Computed values

Calculations on the (1 0 0) surface plane of KP (space group P2$_1$2$_1$2$_1$, no. 19) (12.0 Å thick) with DFT (r2SCAN) (remark: doubtful: the gap is so narrow that the bands may be crossed or inverted) yield a theoretical bandgap of 0.04 eV.
Calculations on tavorite-type LiFeSO$_4$F with PBEsol+DMFT yield a max. long-lived d moment (PM state) of 3.886 Bohr magnetons and a maximum instantaneous local moment of a d shell of 3.901 Bohr magnetons.
With DFT (r2SCAN), we obtain for RaI2Br2 (space group P1) (remark: doubtful: the cell and its end members may not have kept one structure) a formation energy referenced to the P$\bar{1}$ phases of RaI$_4$ and RaBr$_4$ of -9.176 meV/atom.
Calculations on MoGaO$_4$ (space group I4$_1$md, no. 109) with DFT (PBEsol) yield a lowest zone-center optical phonon frequency (negative if imaginary) of 111.3 cm^-1.
Calculations on Pb substituting for Al (site 2 of 6) in AgCu3Al6 (space group P3m1) (1 in 18) with optB88-vdW yield a N(E) within ~0.4 eV of E$_F$ of 0.315 states/eV per atom.
Calculations on PtSe2Br2 (space group C2/m) with optB88-vdW (remark: doubtful) yield an electron effective mass m* of 1.28 m0.
Calculations on a La substitutional on Ca in CaMnF$_6$ (space group P312, no. 149) (site fraction 1/6) with DFT (r2SCAN) yield a unit-cell parameter a of 5.111 Å, a c-axis lattice parameter of 4.887 Å, an average bond length at the dopant site (6 nearest neighbors) of 2.342 Å and a change in cell volume per atom of 2.333 %.
Calculations on CaAu$_2$Al (space group P6$_3$/mmc, no. 194) with SevenNet-0 (machine-learned potential) yield a formation energy per atom of -0.71 eV atom⁻¹.
With hybrid DFT (HSE06), we obtain for a neutral Co antisite on the Si site (next to 5 Co, 2 Fe and 6 Si) in FeCo$_3$Si$_4$ (space group R3, no. 146) (32-site supercell) a N(E) within ~0.4 eV of E$_F$ of 0.119 states/eV per atom, an electron spin polarization in an energy window around E$_F$ of 77.98 %, a net magnetic moment of the simulation cell (spin only) of 13 Bohr magnetons and a highest spin moment of any atom of 2.008 Bohr magnetons.
With DFT (PBEsol), we obtain for a neutral native Ag interstitial in Cr$_2$AgS$_4$ (space group I4$_1$/amd, no. 141) (28-atom supercell, referenced to the pure elements) a defect formation enthalpy ΔH$_f$ of 1.28 eV.
Calculations on Ge substituting for B in Mg3BN3 (space group P63/mmc) (16.7% Ge) with DFT (PBEsol) yield a net magnetic moment of the simulation cell (spin only) of 1 Bohr magnetons and a highest spin moment of any atom of 0.179 Bohr magnetons.
With hybrid DFT (HSE06), we obtain for the (0 0 1) surface plane of SrRhAs (space group P2$_1$3, no. 198) (6.5 Å thick) (remark: doubtful: it includes the strain energy of another functional's geometry) a surface energy γ of 1.02 J m-2.